Simulation summary

Task: estimate the r²SCAN result for Sc on Hf's site next to Y on Zr's site in HfZrO4 (Pc) (polar orthorhombic phase, Hf and Zr in alternate (001) planes, charge 0).
Answer: Bader charge of O (one atom 1.1 Å from the defect's centre) -1.33 e, Bader charge of O (one atom 1.7 Å from the defect's centre) -0.77 e, Bader charge of O (one atom 1.8 Å from the defect's centre) -0.69 e, Bader charge of O (one atom 2.7 Å from the defect's centre) -1.33 e, Bader charge of O (mean over 2 atoms 2.8 Å from the defect's centre) -1.33 e and Bader charge of O (one atom 2.9 Å from the defect's centre) -1.36 e

Task: estimate the r²SCAN result for Hf at the Si position adjacent to the Na interstitial in quartz (SiO2) (P3221, no. 154) (charge +1).
Answer: Bader charge of O (one atom 1.3 Å from the defect's centre) -1.48 e, Bader charge of O (one atom 2.2 Å from the defect's centre) -1.44 e, Bader charge of O (one atom 2.4 Å from the defect's centre) -1.64 e, Bader charge of Si (one atom 2.6 Å from the defect's centre) 3.25 e, Bader charge of O (one atom 2.6 Å from the defect's centre) -1.64 e and Bader charge of O (one atom 2.7 Å from the defect's centre) -1.44 e